{"compound": "a free-standing (001) film of 8 cation layers cut from polar orthorhombic (Pca21) HfO2", "system": "polar axis c, 1×2 cell, with 1 × (O²⁻ added on the positive face and O²⁻ taken off on the negative face) per 52 Å² cell", "method": "r2SCAN+rVV10", "remark": "not checked against measurements", "avg. bond length (cation layer no. 7 from the +P surface) [Å]": 2.130, "avg. bond length (cation layer no. 8 from the +P surface) [Å]": 2.069}
{"compound": "a free-standing (112) film of 8 cation layers cut from tetragonal (P42/nmc) ZrO2", "system": "indexed on a 3.6 × 3.6 × 5.2 Å cell, 1×2 cell, bare", "method": "r2SCAN+rVV10", "remark": "not checked against measurements; it may have no barrier to the lower form; only metastable", "average nearest-neighbour bond length in cation plane 7 starting from the higher-vacuum-level face [Å]": 2.132, "average nearest-neighbour bond length in cation plane 8 starting from the higher-vacuum-level face [Å]": 2.094}
{"compound": "unsupported 8-cation-layer (011) slab cleaved from ferroelectric o-Hf0.5Zr0.5O2 (Pca21)", "system": "polar axis c, Hf and Zr in alternate planes, with 1 × (3 O replaced by 2 N) on each face per 37 Å² cell", "method": "r2SCAN+rVV10", "remark": "not checked against measurements", "avg. bond length (cation layer no. 7 from the +P surface) [Å]": 2.154, "avg. bond length (cation layer no. 8 from the +P surface) [Å]": 2.061}